Simulation summary

Task: estimate the r2SCAN result for In substituting for Fe in cubic perovskite SrFeO3 (space group Pm-3m) (1 in 7).
Answer: lattice constant a 3.870 Å, mean distance from the doped site to its 6 nearest neighbours 2.086 Å and change in volume per atom 3.392 %

Task: estimate the r2SCAN result for Br substituting for Se in MgAl2Se4 (space group I-42m) (1 in 20).
Answer: lattice constant a 5.523 Å, lattice constant c 11.76 Å, mean distance from the doped site to its 3 nearest neighbours 2.618 Å and change in volume per atom 1.245 %